DFT results

compound  symmetry  method  result
A15 V3Ni  -  AM05  density of states within about 0.2 eV of the Fermi level 1.489 states/eV per atom
NbW  P4/nmm  PBEsol  elastic constant C13 166.9 GPa; elastic constant C33 386.8 GPa; elastic constant C44 85.35 GPa; Poisson's ratio (Hill average) 0.325; longitudinal speed of sound in a polycrystal 5.210 km/s; transverse speed of sound in a polycrystal 2.653 km/s
SnPbGeSi  I212121  PBEsol  formation energy 0.20 eV/atom
K2Zn2PAs  P-6m2  PET-OMat-S (machine-learned potential)  lowest optical phonon at the zone centre (negative if imaginary) 50.10 cm⁻¹; mean lattice thermal conductivity at 300 K 3.110 W/(m K); lattice thermal conductivity across the c axis at 300 K 4.125 W/(m K); lattice thermal conductivity along the c axis at 300 K 1.079 W/(m K); mean lattice thermal conductivity at 300 K with a single isotope of each element 3.165 W/(m K)